Calculated properties

Mg2C3 (space group C2/m, monoclinic) / DD-RSH-CAM / calculated lowest direct bandgap 3.506 eV
CuAgF6 (space group P312, trigonal), shear strain of +2.4% between the [11-20] and [1-100] directions / PET-OMat-S (machine-learned potential) / strain energy per atom 0.531 meV/atom / shear stress σ_s 0.555 GPa
AuTa4SiC2 (space group P-6m2, hexagonal) / HSE06 / density of states within about 0.2 eV of the Fermi energy 0.302 states/eV per atom
AlBAs2 (space group P-4m2, tetragonal) / LDA / calculated lowest direct bandgap 0.449 eV
MoWAl (space group Fmm2), on the lattice of TiWAl / HSE06 / density of states within about 0.2 eV of the Fermi energy 0.559 states/eV per atom
TiMgK2Te4 (space group I-42m, tetragonal) / B3PW91 / mean atomic volume 34.7 Å3/atom
rock-salt BaSe (space group Fm-3m, cubic) / PBEsol / unit cell dimension a 6.567 Å / mass density 5.073 g/cm^3 / nearest-neighbor distance averaged over all atoms 3.284 Å; vs measured: a = 6.6 Å, density = 5.02 g/cm³ (B1)
BiCd6Ca3Sb2 (space group C2/m, monoclinic) / HSE06 / E_f -0.42 eV atom⁻¹
C15 Cr2Ta, +1% [111] uniaxial strain / r2SCAN / density of states within about 0.2 eV of the Fermi energy 0.857 states/eV per atom / strain energy per atom 1.086 meV/atom / uniaxial tensile stress (negative in compression) 2.558 GPa
L12 Rh3Zr, (111) plane strained biaxially by +1.2% / r2SCAN / lowest zone-center optical phonon frequency (negative if imaginary) 144.3 cm-1
VTa3C2Si2 (space group Pm, monoclinic) / PBEsol / resistivity ρ at 300 K 29.5 μΩ-cm
SnCSi (space group Imm2, orthorhombic), (001) plane strained biaxially by +2.4% / r2SCAN+SOC / density of states within about 0.2 eV of the Fermi energy 0.141 states/eV per atom / strain energy per atom 10.73 meV/atom / mean in-plane stress (negative in compression) 4.096 GPa
GaAgMg2Te4 (space group I-42m, tetragonal), +4.5% [001] uniaxial strain / PET-OMAD-S (machine-learned potential) / lowest zone-center optical phonon frequency (negative if imaginary) 44.66 cm-1
Sn2GeSi (space group R3m, rhombohedral) / TASK / hole conductivity effective mass (directional harmonic mean) 0.063 m0
AuIn2 (space group Fm-3m), +1.6% uniaxial strain along [111], other dimensions held / PBEsol / lowest zone-center optical phonon frequency (negative if imaginary) 111.8 cm-1
BiYO4 (space group P2/c, monoclinic) / LDA / CBM effective mass 0.34 m0